r2SCAN meta-GGA predicts that zinc-doped InSb (F-43m) with a dopant concentration of 2.3×10²⁰ atoms/cm³ (1.56% of the indium replaced) (ordered array of neutral impurities with -43m local symmetry, at the pure host's r2SCAN+rVV10 lattice parameters) (remark: not checked against measurements) has a mean nearest-neighbour distance of zinc of 2.652 angstrom, an off-centre displacement of zinc of 0.00 angstrom and a mean undoped-host bond length at the substitution site of 2.824 angstrom.